PBEsol (partly with r2SCAN force constants) + T-matrix and Boltzmann transport run on 4H-CSi, F_C defect, 4H phase, F displaced from the C h site on relaxation, -1 charge state, without scattering by free carriers, isotropic average (remark: the same calculation in r2SCAN missed its lab check on dopants that give free carriers; the defect's scattering is probably a little low; from a small supercell, whose images affect the defect strongly) finished: lattice thermal conductivity at 300 K for a defect concentration of 1 × 10¹⁷ cm⁻³ = 422 W/mK, k_L (300 K, defect conc. 1e18 cm⁻³) = 398 W/mK, phonon thermal conductivity at 300 K and a defect density of 1 × 10¹⁹ cm⁻³ = 294 W/mK, lattice heat conductivity for 1 × 10²⁰ defects per cubic centimetre at 300 K = 147 W/mK